Simulation summary

formula & functional & remark & enthalpy of the singlet transition state for step 1 of 2 relative to the separated reactants at 298 K [kJ mol⁻¹] \\
\hline
gas-phase ligand exchange Ti(N(CH3)2)2Cl2 + Al(CH3)3 → Ti(N(CH3)2)2(CH3)Cl + Al(CH3)2Cl & r2SCAN-D4//ωB97X-D3(BJ) & not checked against measurements & -23.2 \\